formula  symmetry  system  theory  result
Gd$_{3}$Ag$_{3}$Si$_{2}$Ge  P$\bar{6}$2m  -  HSE06  density of states within about 0.4 eV of the Fermi level 0.139 states/eV per atom; spin polarisation near the Fermi level 3.81 %; largest spin moment on one atom 7.088 μB
L12 PdCu$_{3}$  Pm$\bar{3}$m  bismuth replacing palladium, sublattice concentration 1/8  r2SCAN+SOC  density of states within about 0.4 eV of the Fermi level 0.289 states/eV per atom
Ti$_{2}$ZrMoSe$_{8}$  -  antimony replacing selenium (next to 1 Mo and 2 Ti) in a sheet, sublattice concentration 1/16  LDA  density of states within about 0.4 eV of the Fermi level 0.492 states/eV per atom; net spin moment of the cell 0.000 μB; largest spin moment on one atom 0.000 μB
FeCoAl$_{2}$  Pmma  tin replacing aluminum (next to 2 Co and 6 Fe), sublattice concentration 1/16  LDA  density of states within about 0.4 eV of the Fermi level 0.799 states/eV per atom; spin polarisation near the Fermi level -26.19 %